Simulation summary

According to DFT-PBEsol, Al₂InN₃ (space group P-3m1) has a Hill-averaged shear modulus GH of 154.2 GPa, a Young's modulus E in the Hill approximation of 377.6 GPa, a C11 of 460.4 GPa, a C12 of 133.4 GPa and a C13 of 85.43 GPa.
At the DFT-PBEsol level, C₂HfSi (space group P-4m2) (biaxially strained by -0.75% in the (001) plane) shows a Hill-averaged shear modulus GH of 33.89 GPa, a Young's modulus E in the Hill approximation of 95.72 GPa, a C11 of 338.9 GPa, a C12 of 61.24 GPa, a C13 of 135.2 GPa and a C33 of 298.5 GPa.
In experiments on PbTe (Fm-3m), the shear modulus is 22 GPa (cubic, polycrystal, 293 K, isotropic average from single-crystal data), the Young's modulus is 54.1 GPa (rock salt, ultrasonic sound velocity), the C11 is 107.95 GPa (altaite, 298 K), the C12 is 7.64 GPa (altaite, 298 K), the C44 is 13.22 GPa (altaite, 298 K) and the Poisson's ratio is 0.26. According to DFT-r2SCAN, altaite (PbTe) has a Hill-averaged shear modulus GH of 26.60 GPa, a Young's modulus E in the Hill approximation of 66.33 GPa, a C11 of 117.3 GPa, a C12 of 6.85 GPa, a C44 of 15.53 GPa and a Hill-averaged Poisson ratio of 0.247.
In experiments on TeZn (F-43m), the shear modulus is 23.5 GPa, the Young's modulus is 61.1 GPa, the C11 is 71.34 GPa (cubic, single crystal, 298 K, constant E), the C12 is 40.7 GPa (cubic) and the C44 is 31.15 GPa (cubic, single crystal, 298 K, constant E). At the PET-OMAD-S (machine-learned potential) level, TeZn (space group F-43m) shows a Hill-averaged shear modulus GH of 23.59 GPa, a Young's modulus E in the Hill approximation of 61.02 GPa, a C11 of 69.13 GPa, a C12 of 39.12 GPa, a C44 of 31.96 GPa and a highest phonon frequency at q = 0 for the cell used in the calculation of 184.1 cm^-1.